Crystal; Space group; System; Functional; Remark; Lattice thermal conductivity at 300 K (1e21 defects/cm³) [W/(m K)]
4H-SiC; P63mc; Zn on C's site, 4H polytype, hexagonal (h) C site, charge -1, 1 unpaired electron, no free-carrier scattering, averaged over directions; HSE06 (partly with r2SCAN force constants) + T-matrix and Boltzmann transport; "the same calculation in r2SCAN missed its lab check on dopants that give free carriers; the defect's scattering is probably a little low; leaves out scattering by the defect's spin or reorientation; rough, as it's largely extrapolated to long waves; rough, as its electronic state depends on the k-points"; 31.8